Calculated properties

Ba3 In1 La1 O6 in R-3c, (12-32)-oriented surface, terminated by a half layer of La2O2 over O, Ba and 2 O, from the bulk band edges by DFT-r2SCAN → E_vac − E_VBM 3.90 eV